First-principles data

We ran PBE+D3(BJ) on TiSn$_{3}$S$_{5}$Se$_{3}$ in P3m1 and found that its theoretical E$_{g}$^dir is 0.296 eV. When Pt$_{2}$Cu$_{3}$ in R$\bar{3}$m (ε$_{biax}$ = +2% in the (11$\bar{2}$0) plane) is calculated with MEAM (force field), the E$_{strain}$ is 8.311 meV atom⁻¹ and the average in-plane stress (tensile positive) is 4.871 GPa.